Computed values

Crystal & Symmetry & System & Theory & Remark & E_vac − E_F [eV] \\
\hline
ordered Ta₀.₅Nb₀.₅P & Pc & (010) facet, film thickness 18.7 Å & r²SCAN & - & 3.84 \\
rock-salt LuS & Fm-3m & (001) surface, 15.9 Å film & r²SCAN+D3(BJ)+SOC & - & 2.35 \\
TiSnS₄ & C2/m & free-standing 2D crystal, number of layers: 1 & optB86b-vdW & doubtful & 6.44 \\
W₂Re & Fmmm & (001) facet, film thickness 19.9 Å & GGA-PBE & - & 4.93 \\
TaWN₂ & P6̄m2 & (112̄0) facet, film thickness 7.3 Å & r²SCAN & - & 4.67 \\
Zr₂GaSb & Amm2 & (010) facet, film thickness 7.7 Å & GGA-PBEsol & - & 3.98 \\
TiCo & Pm3̄m & (110) facet, film thickness 12.5 Å & optB88-vdW & - & 4.50 \\
AuCuSb & Pmm2 & (010) facet, film thickness 10.5 Å & GGA-PBEsol & - & 4.81 \\
MnP-type MoAs & Pnma & (100) facet, film thickness 12.1 Å & r²SCAN & - & 4.82 \\
VMnSi₄ & C2/m & (100) facet, film thickness 15.1 Å & DFT-LDA & doubtful & 5.10 \\
NiAs-type PdTe & - & (112̄0) facet, film thickness 4.2 Å & GGA-PBE & - & 4.31 \\
VOBr & Pmmn & free-standing 2D crystal, 2 layers thick & DFT-LDA & - & 5.04 \\
Fe₃Co₂Ni & P4/mmm & (110) facet, film thickness 6.1 Å & GGA-PBE & - & 4.80 \\
TiS2 & P-3m1 & sheet, 5 layers & DFT-LDA & - & 6.09 \\
Zr₂VCoH₆ & Amm2 & (010) facet, film thickness 3.6 Å & r²SCAN & doubtful & 3.29 \\
ordered In₀.₅Al₀.₅N & R3̄m & (112̄0) facet, film thickness 9.2 Å & GGA-PBEsol & - & 4.56 \\